DFT results

DFT (r2SCAN) gives beta-Zn2V2O7 in C2/m a lattice constant a of 6.500 Å, a lattice constant b of 8.498 Å, a lattice constant c of 4.986 Å and a β of the conventional cell of 104.5 °.
PET-OMat-S+D3(BJ) (machine-learned potential) predicts that Sb2SSe2 in R-3m has a volume of 25.6 Å³ per atom.
DFT (PBEsol) gives a gold substitutional on silver (6-fold site) in Ag5Se4 in I4/m (1 of 15 replaced) a lattice constant a of 10.10 Å, a lattice constant c of 4.248 Å, a mean distance from the doped site to its 6 nearest neighbours of 2.759 Å and a change in volume per atom of -0.320 %.
DFT (r2SCAN) predicts that a neutral vacant scandium site (next to 3 P and 3 S) in Sc8P3S4 in C2/m (30-atom supercell) has a mean outward shift of the defect site's first shell of neighbours of -0.003 Å and a largest shift of a host atom of 0.049 Å.
OFR2 gives a tin substitutional on aluminum (site 2 of 7) in Hf5Al11 in P4mm (1 of 22 replaced) a density of states within about 0.4 eV of the Fermi level of 0.374 states/eV per atom.
DFT (PBEsol) predicts that Ag substituting for Cu (12-fold site) in Cu7Al6 in R-3m (1 in 28) (remark: doubtful) has a substitution energy of 0.58 eV.
DFT (r2SCAN) predicts that In substituting for Ge in SrSnGeO5 in C2/c (1 in 4) has a substitution energy of 3.48 eV.
DFT (PBEsol) predicts that the (110) facet of Cu2HgSiS2Se2 in Fmm2 (13.9 Å slab) (remark: doubtful: the gap is so narrow that the bands may be crossed or inverted) has a calculated band gap of 0.10 eV.
DFT (r2SCAN) predicts that neutral antisite manganese on the scandium sublattice in ScMnRuSi2 in I-4m2 (25-atom supercell) has a mean outward shift of the defect site's first shell of neighbours of -0.005 Å and a largest shift of a host atom of 0.016 Å.
DFT (r2SCAN) predicts that the (100) facet of Fe8Pt in I4/mmm (8.6 Å slab) has a calculated band gap of 0.00 eV.
DFT (LDA) gives Co2PdSi2 in P4/mbm (remark: doubtful: it includes the strain energy of another functional's geometry) an energy of formation of -0.65 eV per atom.
MACE-MPA-0 (machine-learned potential) gives BaMgO2 in P4/nmm (remark: doubtful: the cell is unstable against strain in DFT) an elastic constant C11 of 87.99 GPa, an elastic constant C12 of 152.5 GPa, an elastic constant C13 of 37.91 GPa, an elastic constant C33 of 150.5 GPa and an elastic constant C44 of 35.25 GPa.